Calculated properties

r2SCAN+D4 predicts that a (100)-oriented surface of CaMgP (I4/mmm, #139) (film thickness 8.2 Å) (remark: doubtful: the gap is so narrow that the bands may be crossed or inverted) has a theoretical bandgap energy of 0.1 eV. PBEsol predicts that Al replacing Zn (Al_Zn) in NbPt9Zn2 (P4/mmm, #123) (1-in-4 replacement) has an energy of substitution of -1.5 eV. SCAN+rVV10 predicts that Ta replacing Ni (Ta_Ni) in CdI2-type nickel dioxide (1-in-9 replacement) (remark: doubtful: a missing or small moment may come from starting with too little spin, or none) has a theoretical HOMO-LUMO gap of 0.000 eV. r2SCAN+rVV10 predicts that a (11-20)-oriented surface of La2NiTiO6 (R-3, #148) (film thickness 11.1 Å) (remark: not the ground state) has a maximum site-projected spin moment of 1.659 μB. r2SCAN0 gives CaGeO3 wollastonite (P-1) a theoretical largest gap near E_F of 6.657 eV and a theoretical HOMO-LUMO gap of 6.657 eV. r²SCAN predicts that a neutral La antisite on the Y site (La_Y) (site 3 of 5) in LaY14Zr (P4/mmm, #123) (32 atoms per supercell) has a D(E) averaged from about 0.4 eV below to about 0.4 eV above E_F of 1.538 states/eV per atom. WC predicts that CoPdAu2Sn4 (C2/m, #12) has a D(E) averaged from about 0.2 eV below to about 0.2 eV above E_F of 0.546 states/eV per atom. PET-MAD-S 1.6 (machine-learned potential) predicts that Na3Tl2Br5 (C2/m, #12) has a Hill shear modulus of 8.78 GPa, a modulus of elasticity (Hill average) of 22.89 GPa, a Poisson's ratio (Voigt–Reuss–Hill average) of 0.303, an isotropic aggregate V_P of 2.582 km s⁻¹, a polycrystalline shear wave velocity of 1.373 km s⁻¹ and an elastic-constant Debye temperature T_D of 145.0 K.